We ran AMSET without the carriers' screening of phonons (r2SCAN's bands fitted to HSE06's, without spin-orbit coupling) on Bi2Pb2O2S3 (No. 12) (temperature: 900, bands: hse06, carriers: electrons, doping: 19) and found that its mobility of electrons at 900 K by AMSET is 22 cm²/(V s), its mobility of electrons at 900 K by AMSET along the second-best axis is 22 cm²/(V s), its share of polar phonons in the pure crystal's scattering of electrons at 900 K is 96 %, its rate at which polar phonons scatter electrons in the pure crystal at 900 K is 249.7 per ps, its mobility with 10¹⁹ electrons per cm³ at 900 K by AMSET is 21 cm²/(V s) and its conductivity with 10¹⁹ electrons per cm³ at 900 K by AMSET is 34 S/cm.
We ran r2SCAN with spin-orbit coupling on BiPtTe (Pmn21) and found that its mean spin splitting at the Fermi level in r2SCAN is 89 meV.
We ran r2SCAN, for its lowest face on InAg6Mg3 (No. 11) and found that its surface energy is 0.86 J/m² and its work function is 4.23 eV.
We ran r2SCAN meta-GGA on Cu3AsSe2S2 (No. 31) and found that its density is 5.15 g/cm³, its energy above competing phases is 22 meV/atom and its cohesive energy is 3.43 eV/atom.
When the (131) surface of MnPd4 (Cmmm) is calculated with r2SCAN meta-GGA, the surface energy is 1.68 J/m2.
We ran r2SCAN meta-GGA on ScHf2Sn (Cmcm) and found that its bulk modulus is 88 GPa.
When ZnMg2P2 (No. 156) is calculated with QSGW, the theoretical band gap is 2.16 eV.
We ran r2SCAN+rVV10, harmonic on Li2CsBS3 (No. 62) and found that its lowest frequency by r2SCAN with dispersion forces among the waves that double the primitive cell (negative if imaginary) is 30.0 cm⁻¹, its highest phonon at Γ without the LO shift by r2SCAN is 877 cm⁻¹, its lowest optical phonon at Γ (negative if imaginary) by r2SCAN is 35 cm⁻¹, its mean phonon frequency by r2SCAN is 294 cm⁻¹, its zero-point energy by r2SCAN is 54.7 meV per atom and its ratio of the lowest phonon gap's upper edge to its lower by r2SCAN with dispersion forces (1 if there is no gap) is 1.38.
When In3Sc7 (No. 71) is calculated with r2SCAN+rVV10, the shear modulus is 45 GPa and the Young's modulus is 111 GPa.
When Sc6TeSe5 (No. 12) is calculated with r2SCAN meta-GGA, the bulk modulus is 81 GPa.
We ran r2SCAN meta-GGA on calcium metagermanate (No. 15) and found that its net magnetic moment is 0.00 μB/atom.
When W3TiN4 (No. 221) is calculated with r2SCAN meta-GGA, the ratio of the second-greatest to the greatest of the three principal plasma energies is 1, the share of sunlight that a flat surface absorbs is 10 %, the transmittance of daylight through a film 10 nm thick is 26 %, the plasmonic quality −ε1/ε2 at 633 nm is 3.98, the reflectance at 633 nm is 92 % and the contrast of the reflectance between polarisations at 633 nm is 0 points.
When HgAg2GeSe2S2 (No. 31) is calculated with HSE06 hybrid DFT, the theoretical least direct gap is 0.83 eV, the density is 5.91 g/cm³ and the energy above competing phases is 13 meV/atom.
When TaZr2C3 (No. 12) is calculated with r2SCAN meta-GGA, the bulk modulus is 266 GPa.
When In3YN4 (No. 8) (temperature: 300) is calculated with HSE06 hybrid DFT, the lattice thermal conductivity along c at 300 K by the Boltzmann equation in HSE06 is 42.81 W/(m K).
We ran HSE06 hybrid DFT on InSbSe (No. 62) and found that its theoretical band gap is 1.45 eV.
We ran r2SCAN+U on kieserite-type NiSeO4·H2O and found that its shear modulus is 30 GPa and its Young's modulus is 76 GPa.
When Ir4ZrMg3 (No. 123) is calculated with time-dependent r2SCAN, the main peak of electron energy loss by TDDFT is 22.8 eV.
We ran r2SCAN+U on MoGaO4 (No. 109) and found that its net magnetic moment is 0.00 μB/atom.
We ran an optimally tuned hybrid (PBE-based, with a spin-orbit correction) on Mg2GaSbN4 (Pmn21) and found that its theoretical excess of the least direct gap over the band gap, by the optimally tuned hybrid is 0.00 eV.
We ran r2SCAN meta-GGA on Ti2RaO5 (No. 5) and found that its bulk modulus is 129 GPa.
When the CuLuO3 (100) surface (No. 62) is calculated with r2SCAN+U+rVV10, the ionization energy is 6.37 eV.
When OsMg2Y3 (No. 65) is calculated with the Boltzmann equation for a metal (on r2SCAN's electron-phonon coupling, with PBEsol's spin-orbit correction), the mean free path of electrons at 300 K in r2SCAN, with any correction for spin-orbit coupling is 10.0 nm, the phonon-limited resistivity at 300 K is 38.04 μΩ cm, the resistivity at 300 K of a square wire 8 nm wide in r2SCAN, with any correction for spin-orbit coupling is 49.7 μΩ cm, the Drude lifetime of the electrons at 300 K in r2SCAN, with any correction for spin-orbit coupling is 23.9 fs, the ratio of the highest to the lowest resistivity by direction in r2SCAN, with any correction for spin-orbit coupling is 1.59 and the phonon-limited resistivity at 300 K along the best direction in r2SCAN, with any correction for spin-orbit coupling is 30.14 μΩ cm.
When GaCuSr2O3S (No. 129) (temperature: 300) is calculated with HSE06 hybrid DFT, the lattice thermal conductivity in its best direction at 300 K by the Boltzmann equation in HSE06 is 3.90 W/(m K), the mean lattice thermal conductivity with one isotope of each element at 300 K by the Boltzmann equation in HSE06 is 3.17 W/(m K), the share of the heat-carrying phonons' scattering that is by four-phonon collisions at 300 K by the Boltzmann equation in HSE06 is 13.8 %, the free path beyond which half of the heat is carried at 300 K by the Boltzmann equation in HSE06 is 13.0 nm, the lattice thermal conductivity along a at 300 K by the Boltzmann equation in HSE06 is 3.90 W/(m K) and the lattice thermal conductivity along b at 300 K by the Boltzmann equation in HSE06 is 3.90 W/(m K).
When Cu4CaP2 (No. 136) is calculated with phonons alone in PBEsol, at 300 K, the mean free path of electrons at 300 K is 18.0 nm.
We ran Boltzmann equation in the hybrid HSE06, with La's mass set to 45 on pyrochlore lanthanum hafnium oxide (temperature: 300, grain: 20, mass of: La, mass: 45.0) and found that its share of the lattice thermal conductivity that is tunnelling between modes at 300 K by the Boltzmann equation in HSE06, with one element's mass changed is 21.03 %, its share of the heat-carrying phonons' scattering that is by four-phonon collisions at 300 K by the Boltzmann equation in HSE06, with one element's mass changed is 9.8 %, its free path beyond which half of the heat is carried at 300 K by the Boltzmann equation in HSE06, with one element's mass changed is 29.0 nm, its lattice thermal conductivity along a at 300 K by the Boltzmann equation in HSE06, with one element's mass changed is 3.04 W/(m K), its lattice thermal conductivity along b at 300 K by the Boltzmann equation in HSE06, with one element's mass changed is 3.04 W/(m K) and its lattice thermal conductivity along c at 300 K by the Boltzmann equation in HSE06, with one element's mass changed is 3.04 W/(m K).
When silicon nitride (No. 176) (temperature: 300, grain: 20) is calculated with Boltzmann equation in PET-MAD, on a structure that the potential relaxed and DFT didn't, the mean lattice thermal conductivity at 300 K by the Boltzmann equation in a learned potential is 165.04 W/(m K), the lattice thermal conductivity in its best direction at 300 K by the Boltzmann equation in a learned potential is 273.37 W/(m K), the lattice thermal conductivity in its worst direction at 300 K by the Boltzmann equation in a learned potential is 110.88 W/(m K), the ratio of the best direction's lattice thermal conductivity to the worst's at 300 K by the Boltzmann equation in a learned potential is 2.47, the mean lattice thermal conductivity with one isotope of each element at 300 K by the Boltzmann equation in a learned potential is 173.33 W/(m K) and the mean width of the phonons, as a share of their frequency, at 300 K by the Boltzmann equation in a learned potential is 0.20 %. As measured, Si3N4 (β, P63/m) has a thermal conductivity of 0.3 W/(cm K) (ceramic, 298 K, hot-pressed).
When ordered ZnSe0.2S0.8 (No. 119) is calculated with ensemble Monte Carlo (on r2SCAN's valleys corrected by HSE06), the mean velocity of electrons over their first 50 nm at 100 kV/cm is 2.29 10⁷ cm/s and the drift velocity of electrons at 100 kV/cm is 1.42 10⁷ cm/s.
We ran r2SCAN, from the Fermi surface on ZrPt (Cmcm) and found that its mean plasma frequency is 3.89 eV.
We ran phonons at Γ and the response to a field (r2SCAN+rVV10) on Au3K2RbP2 (No. 166) and found that its static permittivity, as AMSET was given it is 12.0 and its polar phonon's effective energy is 15 meV.
When ordered InAs0.25P0.75 (No. 121) is calculated with r2SCAN meta-GGA, the volume is 26.4 Å³/atom.
We ran r2SCAN meta-GGA on the ZnHf3O (010) surface (No. 63) and found that its work function is 3.61 eV.